{"compound": "rutile TiO2", "space_group": "P42/mnm", "system": "Cu on Ti's site, net spin 2 μB at charge -1 and 1 μB at charge -2", "method": "HSE", "remark": "depends on the cell's size; such energies were too low in their lab check", "vertical optical emission energy, conduction band to defect, charge -1 before capture [eV]": 1.69, "Franck-Condon photoionization energy for electron release from charge -2 [eV]": 3.37}